At the r2SCAN+D4 level, Si6As8Se3 in P31m shows a compression modulus of 30 GPa.

According to DFT (r2SCAN), rhombohedral Al6MgCa3O12 in R3m has a compression modulus of 55 GPa.